- orthorhombic BaSrPd4As4 [No. 65]: DFT-PBEsol (remark: doubtful: the cell and its end members may not have kept one structure) E_mix (ref. SrPd2As2 and BaPd2As2, both I4/mmm) 3.196 meV atom⁻¹